{"formula": "ordered LaIn1.5Ga0.5", "sg": "Pmm2", "xc": "DFT-r2SCAN", "first-neighbor distance r(In–Ga) [Å]": 2.61, "shortest In–In bond length [Å]": 2.73, "first-neighbor distance r(La–In) [Å]": 3.41, "first-neighbor distance r(La–Ga) [Å]": 3.44}
{"formula": "ScYLa2S4", "sg": "P2/m", "xc": "DFT-r2SCAN", "first-neighbor distance r(Sc–S) [Å]": 2.66, "first-neighbor distance r(Y–S) [Å]": 2.74, "first-neighbor distance r(La–S) [Å]": 2.90}
{"formula": "AuFeNb2", "sg": "P4/mmm", "xc": "DFT-r2SCAN", "first-neighbor distance r(Nb–Fe) [Å]": 2.64, "shortest Au–Au bond length [Å]": 2.91}
{"formula": "PaMn2Li3Se6", "sg": "C2/m", "xc": "DFT-r2SCAN", "first-neighbor distance r(Mn–Se) [Å]": 2.73, "first-neighbor distance r(Li–Se) [Å]": 2.76, "first-neighbor distance r(Pa–Se) [Å]": 2.77}
{"formula": "Al5Pd13", "sg": "C2/m", "xc": "DFT-r2SCAN", "first-neighbor distance r(Pd–Al) [Å]": 2.50}
{"formula": "TiNbPdAu", "sg": "P4mm", "xc": "DFT-r2SCAN", "first-neighbor distance r(Nb–Pd) [Å]": 2.71, "first-neighbor distance r(Ti–Au) [Å]": 2.71}
{"formula": "Pd2ZrSi2", "sg": "Cmc2_1", "xc": "DFT-r2SCAN", "first-neighbor distance r(Pd–Si) [Å]": 2.31, "first-neighbor distance r(Zr–Si) [Å]": 2.83}
{"formula": "Tl4Ba", "sg": "C2/m", "xc": "DFT-r2SCAN", "shortest Tl–Tl bond length [Å]": 3.05, "first-neighbor distance r(Ba–Tl) [Å]": 3.65}
{"formula": "ZnAu2La6", "sg": "Immm", "xc": "DFT-r2SCAN", "shortest Au–Au bond length [Å]": 2.90, "first-neighbor distance r(La–Au) [Å]": 3.00, "first-neighbor distance r(La–Zn) [Å]": 3.26}
{"formula": "Cu2Nb", "sg": "P6/mmm", "xc": "DFT-r2SCAN", "shortest Cu–Cu bond length [Å]": 2.46, "shortest Nb–Nb bond length [Å]": 2.58}
{"formula": "GaGe2Si", "sg": "I-42d", "xc": "DFT-r2SCAN", "first-neighbor distance r(Ge–Si) [Å]": 2.40, "first-neighbor distance r(Ga–Ge) [Å]": 2.47}
{"formula": "AmCe4O9", "sg": "Imm2", "xc": "r2SCAN+U", "first-neighbor distance r(Ce–O) [Å]": 2.26, "first-neighbor distance r(Am–O) [Å]": 2.32}
{"formula": "Zn3Cu13", "sg": "P-6m2", "xc": "DFT-r2SCAN", "shortest Cu–Cu bond length [Å]": 2.53, "first-neighbor distance r(Cu–Zn) [Å]": 2.56}
{"formula": "PtLa2Si2", "sg": "C2/m", "xc": "DFT-r2SCAN", "first-neighbor distance r(Pt–Si) [Å]": 2.46, "shortest Si–Si bond length [Å]": 2.47, "first-neighbor distance r(La–Si) [Å]": 3.15}
{"formula": "Sc4CoRh2In", "sg": "R-3m", "xc": "DFT-r2SCAN", "first-neighbor distance r(Sc–Co) [Å]": 2.67, "first-neighbor distance r(Sc–Rh) [Å]": 2.73, "first-neighbor distance r(Sc–In) [Å]": 2.92}
{"formula": "Cr2CuAgO4", "sg": "P-6m2", "xc": "r2SCAN+U", "first-neighbor distance r(Cu–O) [Å]": 1.84, "first-neighbor distance r(Cr–O) [Å]": 1.99, "first-neighbor distance r(Ag–O) [Å]": 2.10}
{"formula": "NiYGe", "sg": "Imm2", "xc": "DFT-r2SCAN", "first-neighbor distance r(Ni–Ge) [Å]": 2.43, "first-neighbor distance r(Y–Ni) [Å]": 2.87, "first-neighbor distance r(Y–Ge) [Å]": 2.92}
{"formula": "AgBi2SbTe4", "sg": "P2/m", "xc": "r2SCAN+rVV10", "first-neighbor distance r(Ag–Te) [Å]": 3.04, "first-neighbor distance r(Sb–Te) [Å]": 3.09, "first-neighbor distance r(Bi–Te) [Å]": 3.16}
{"formula": "SnS", "sg": "P4/m", "xc": "r2SCAN+rVV10", "first-neighbor distance r(Sn–S) [Å]": 2.56}
{"formula": "CaPd2Si", "sg": "Pnma", "xc": "DFT-r2SCAN", "first-neighbor distance r(Pd–Si) [Å]": 2.48, "first-neighbor distance r(Ca–Pd) [Å]": 2.92}
{"formula": "RbPt2Te3", "sg": "R-3m", "xc": "r2SCAN+rVV10", "first-neighbor distance r(Pt–Te) [Å]": 2.62, "first-neighbor distance r(Rb–Pt) [Å]": 3.41}
{"formula": "ordered Zr0.5Ti0.5Cu", "sg": "Fm-3m", "xc": "DFT-r2SCAN", "first-neighbor distance r(Ti–Cu) [Å]": 2.75, "first-neighbor distance r(Zr–Cu) [Å]": 2.75}
{"formula": "Rb4Mo5O15(SeO3)2·2H2O", "sg": "C2", "xc": "DFT-r2SCAN", "first-neighbor distance r(H–O) [Å]": 0.97, "first-neighbor distance r(Se–O) [Å]": 1.67, "first-neighbor distance r(Mo–O) [Å]": 1.70, "first-neighbor distance r(Rb–O) [Å]": 2.85}
{"formula": "ZnGdCsS3", "sg": "Cmcm", "xc": "r2SCAN+rVV10", "first-neighbor distance r(Zn–S) [Å]": 2.30, "first-neighbor distance r(Gd–S) [Å]": 2.76, "first-neighbor distance r(Cs–S) [Å]": 3.51}
{"formula": "PuCe2I6", "sg": "C2/m", "xc": "r2SCAN+rVV10", "first-neighbor distance r(Pu–I) [Å]": 3.17, "first-neighbor distance r(Ce–I) [Å]": 3.21}
{"formula": "SnCuCe3S7", "sg": "P6_3", "xc": "DFT-r2SCAN", "first-neighbor distance r(Cu–S) [Å]": 2.23, "first-neighbor distance r(Sn–S) [Å]": 2.37, "first-neighbor distance r(Ce–S) [Å]": 2.82}
{"formula": "Ga2RbBr8", "sg": "C2/m", "xc": "r2SCAN+rVV10", "first-neighbor distance r(Ga–Br) [Å]": 2.31, "first-neighbor distance r(Rb–Br) [Å]": 3.51}
{"formula": "MnIn4SnSe8", "sg": "R3m", "xc": "r2SCAN+rVV10", "first-neighbor distance r(In–Se) [Å]": 2.63, "first-neighbor distance r(Mn–Se) [Å]": 2.66, "first-neighbor distance r(Sn–Se) [Å]": 2.71}
{"formula": "Al2AuAgLa", "sg": "I-4m2", "xc": "DFT-r2SCAN", "shortest Al–Al bond length [Å]": 2.60, "first-neighbor distance r(Ag–Al) [Å]": 2.61, "first-neighbor distance r(Au–Al) [Å]": 2.61, "first-neighbor distance r(La–Ag) [Å]": 3.45}
{"formula": "HgBiKF6", "sg": "P-31c", "xc": "DFT-r2SCAN", "first-neighbor distance r(Bi–F) [Å]": 2.27, "first-neighbor distance r(Hg–F) [Å]": 2.32, "first-neighbor distance r(K–F) [Å]": 2.67}
{"formula": "AgSrSi", "sg": "P-6m2", "xc": "DFT-r2SCAN", "first-neighbor distance r(Ag–Si) [Å]": 2.53, "first-neighbor distance r(Sr–Ag) [Å]": 3.40}
{"formula": "PuPdNiO6", "sg": "P-31c", "xc": "r2SCAN+U", "first-neighbor distance r(Pd–O) [Å]": 2.01, "first-neighbor distance r(Pu–O) [Å]": 2.06, "first-neighbor distance r(Ni–O) [Å]": 2.08}